DFT results

LaCuTeSe in P21/c
functional: r2SCAN+rVV10
density: 6.86 g/cm³
energy above competing phases: -10 meV/atom
cohesive energy: 4.81 eV/atom

BaRh8Ga6Bi2 in P4/nmm, #129
functional: r²SCAN
density: 10.12 g/cm³
energy above competing phases: 8 meV/atom
cohesive energy: 4.61 eV/atom
states at Fermi level: 0.31 per eV per atom

MgZnO2 in I41/amd, #141
functional: r²SCAN
density: 5.31 g/cm³
energy above competing phases: 46 meV/atom
cohesive energy: 4.47 eV/atom

Tl2Sc3Ta8C4S14 in P-3
functional: r²SCAN
density: 6.00 g/cm³
energy above competing phases: 79 meV/atom
cohesive energy: 6.12 eV/atom
states at Fermi level: 0.36 per eV per atom

CdZnGe2O6 in C2/c, #15
functional: r²SCAN
density: 5.84 g/cm³
energy above competing phases: 13 meV/atom
cohesive energy: 4.43 eV/atom

Y7Th2C3N3F6 in Cm
functional: r²SCAN
density: 6.63 g/cm³
energy above competing phases: 29 meV/atom
cohesive energy: 6.39 eV/atom
states at Fermi level: 0.15 per eV per atom

Dy2Mo3O12 in P-421m, #113
functional: r²SCAN
density: 4.68 g/cm³
energy above competing phases: 10 meV/atom

HoGaPO in P63/mmc, #194
functional: r²SCAN
density: 6.69 g/cm³
energy above competing phases: -4 meV/atom

ZnHf2N3 in R3m, #160
functional: r²SCAN
density: 10.78 g/cm³
energy above competing phases: 110 meV/atom
cohesive energy: 6.17 eV/atom
states at Fermi level: 0.18 per eV per atom

Mg2Al2Se5 in C2, #5
functional: r2SCAN+rVV10
density: 3.61 g/cm³
energy above competing phases: 22 meV/atom
cohesive energy: 3.94 eV/atom

BaCd4Al12Se9S12 in Cm
functional: r2SCAN+rVV10
density: 3.65 g/cm³
energy above competing phases: 37 meV/atom
cohesive energy: 4.11 eV/atom

Sr3Rh2 in R-3, #148
functional: r²SCAN
density: 5.29 g/cm³
energy above competing phases: 61 meV/atom
cohesive energy: 3.41 eV/atom
states at Fermi level: 0.58 per eV per atom

Pd3Ge2 in Pnma
functional: r²SCAN
density: 9.76 g/cm³
energy above competing phases: 35 meV/atom
cohesive energy: 4.46 eV/atom
states at Fermi level: 0.26 per eV per atom

Mn2Pt5Ga in Pbam, #55
functional: r²SCAN
density: 16.14 g/cm³
energy above competing phases: -27 meV/atom
cohesive energy: 5.37 eV/atom
states at Fermi level: 0.36 per eV per atom

SnSiSe4 in I-4, #82
functional: r2SCAN+rVV10
density: 4.52 g/cm³
energy above competing phases: 22 meV/atom
cohesive energy: 3.62 eV/atom

Hf12Be4PbSi8Te4 in C2/m, #12
functional: r2SCAN+rVV10
density: 9.55 g/cm³
energy above competing phases: 41 meV/atom
cohesive energy: 5.83 eV/atom
states at Fermi level: 0.30 per eV per atom

LiBi2Te4 in R-3m, #166
functional: r2SCAN+rVV10
density: 7.13 g/cm³
energy above competing phases: 68 meV/atom
cohesive energy: 2.77 eV/atom
states at Fermi level: 0.64 per eV per atom

Ni7Pd3Au2 in P-1
functional: r²SCAN
density: 11.92 g/cm³
energy above competing phases: 97 meV/atom
cohesive energy: 4.25 eV/atom
states at Fermi level: 0.76 per eV per atom

NbVO5 in P4/n, #85
functional: r2SCAN+U+rVV10
density: 4.16 g/cm³
energy above competing phases: -18 meV/atom

orthorhombic perovskite LaCrO3
functional: r²SCAN
density: 6.76 g/cm³
energy above competing phases: -128 meV/atom
cohesive energy: 6.37 eV/atom
experiment: density 6770 kg/m³ (298 K, from lattice constants)

Na2Yb2Th5 in P-3m1, #164
functional: r2SCAN+rVV10
density: 8.73 g/cm³
energy above competing phases: 63 meV/atom
cohesive energy: 4.22 eV/atom
states at Fermi level: 1.17 per eV per atom

rhombohedral Ba2BiSbO6
functional: r²SCAN
density: 7.41 g/cm³
energy above competing phases: -42 meV/atom
cohesive energy: 4.83 eV/atom

GaSiAs in Cmc21, #36
functional: r2SCAN+rVV10
density: 4.41 g/cm³
energy above competing phases: 67 meV/atom
cohesive energy: 3.86 eV/atom

Cu4Zn in Immm, #71, no spin
functional: r²SCAN
density: 8.96 g/cm³
states at Fermi level: 0.277 per eV per atom

TaCoGe in Pnma, #62
functional: r²SCAN
density: 12.57 g/cm³
energy above competing phases: 116 meV/atom
cohesive energy: 5.85 eV/atom
states at Fermi level: 0.22 per eV per atom

CsPt4Si4 in I4/m, #87
functional: r²SCAN
density: 10.06 g/cm³
energy above competing phases: -25 meV/atom
cohesive energy: 5.33 eV/atom
states at Fermi level: 0.13 per eV per atom

half-Heusler ZrRuTe
functional: r2SCAN+rVV10
density: 8.61 g/cm³
energy above competing phases: -61 meV/atom
cohesive energy: 5.89 eV/atom

CaLaMgTaO6 in Pc, #7
functional: r²SCAN
density: 6.47 g/cm³
cohesive energy: 6.67 eV/atom

Li3SbO4 in P2/c
functional: r²SCAN
density: 4.55 g/cm³
energy above competing phases: -42 meV/atom
cohesive energy: 4.35 eV/atom

ZnInAl2AsSe4 in P1
functional: r2SCAN+rVV10
density: 4.65 g/cm³
energy above competing phases: 29 meV/atom
cohesive energy: 3.66 eV/atom

TiNb12Se25 in Pm
functional: r2SCAN+rVV10
density: 5.84 g/cm³
energy above competing phases: 40 meV/atom
cohesive energy: 5.05 eV/atom
states at Fermi level: 0.27 per eV per atom

Ca7Ti8TcO24 in Pmm2, #25
functional: r²SCAN
density: 4.27 g/cm³
cohesive energy: 6.44 eV/atom